At the WC level, Sr2CaSe3 [P-3m1] shows an electron effective mass m* of 0.39 m_0.

At the DFT-r2SCAN level, tetragonal BaCaMg [P4/nmm] shows a density of states within about 0.2 eV of the Fermi energy of 1.070 states/eV per atom, a Drude plasma energy ħω_p averaged over directions of 3.069 eV, an in-plane Drude plasma frequency of 3.228 eV, a c-axis Drude plasma frequency of 2.723 eV, an orientation-averaged ρλ product of 22.66 10⁻¹⁶ Ω m² and an in-plane ρλ product of 20.09 10⁻¹⁶ Ω m².

At the DFT-PBEsol level, rhombohedral Mg₂Cd₃SeTe₄ [R3m] (+2.4% isotropic strain within the (101̄0) plane) shows a min. optical phonon freq. at Γ (imag. as negative) of 21.09 cm-1.

At the rMS-RPBEl level, trigonal NaSrInF₆ [P312] (pressure: 7.5 GPa) shows an average volume per atom of 15.0 Å3/atom.